Simulation summary

ZnGaInO4 in P2/m, Li_{Zn}-W_{In} complex, cation-ordered supercell, global-minimum configuration found per charge state | DD-r2SCAN (remark: not checked against measurements) | trap level E_t − E_v (1+/0): 3.41 eV | linear pressure coefficient of ε(+1/0) − E_VBM: -13 meV/GPa | pressure coefficient of the (+1/0) transition level relative to the conduction band, as depth below the CBM: 36 meV/GPa
amorphous SiO2 with 4.1 OH per nm², Cl atom (in AlCl2; bonded to Al; accepting 2 H bonds from O) of the adsorbed product of the step O-H* + AlCl3 → O-AlCl2* + HCl, coverage 0.69 per nm² | HSE06 ΔSCF on r2SCAN+rVV10 geometries (remark: its lab check passed, but had no case like this; one small patch, and a learned potential made the glass; the surface is metastable, as it has a lower form; the product may have lower forms) | Cl 2p3/2 BE (vs. E_vac of the adsorbate-free surface, one-point calibration to experiment): 205.45 eV